compound	symmetry	system	theory	remark	result	experimental value
Si3CSn2	Cm	point defect v(Si)[0] (site 3 of 3), relative to the pure elements, supercell of 36 atoms	MS2	doubtful: it includes the strain energy of another functional's geometry	energy of formation 3.17 eV	-
Ge2Si5	I-4m2	neutral Ge vacancy (site 1 of 2), 70-atom cell	HSE06	doubtful	calculated maximum bandgap in the neighbourhood of the Fermi energy 0.475 eV; calculated highest occupied to lowest unoccupied eigenvalue gap 0.475 eV	-
ilmenite CdSnO3	R-3	point defect Ca(Cd), substitution level 1/8	RS-DDH+SOC	-	calculated maximum bandgap in the neighbourhood of the Fermi energy 3.532 eV; calculated highest occupied to lowest unoccupied eigenvalue gap 3.532 eV	undoped CdSnO3 (ilmenite, R-3): band gap = 3.07 eV
L12 NbRh3	-	point defect Ta(Rh), doped with 8.33% tantalum	r2SCAN	-	density of states within about 0.4 eV of the Fermi energy 0.632 states/eV per atom	-